## CoCu₂Al₈ intermetallic (C2/m)
r2SCAN meta-GGA results
unscreened plasma energy of free electrons: 4.83 eV
least unscreened plasma energy over polarisations: 4.07 eV
lowest plasmon: 16.54 eV
plasmonic quality −ε1/ε2 at 633 nm: 0.27
sunlight absorbed by an opaque piece: 31 %
daylight through a 10 nm film: 13 %

## yttrium copper phosphide YCu₄P₂ (P4₂/mnm)
r2SCAN meta-GGA results
unscreened plasma energy of free electrons: 4.24 eV
least unscreened plasma energy over polarisations: 3.98 eV
lowest plasmon: 17.00 eV
sunlight absorbed by an opaque piece: 51 %
daylight through a 10 nm film: 28 %
width of hyperbolic range: 0.00 eV

## cesium rubidium hafnium bromide CsRb₂HfBr₈ (P2/m)
r²SCAN+rVV10 results
unscreened plasma energy of free electrons: 1.99 eV
least unscreened plasma energy over polarisations: 0.01 eV
lowest plasmon: 1.82 eV
interband onset: 3.68 eV
width of clear window above plasmon: 1.86 eV
sunlight absorbed by an opaque piece: 77 %

## ScHfFe2 (Fm-3m)
r2SCAN meta-GGA results
unscreened plasma energy of free electrons: 3.60 eV
lowest plasmon: 14.79 eV
plasmonic quality −ε1/ε2 at 633 nm: 0.08
sunlight absorbed by an opaque piece: 43 %
daylight through a 10 nm film: 25 %
mean interband ε2 from 800 to 2500 nm: 31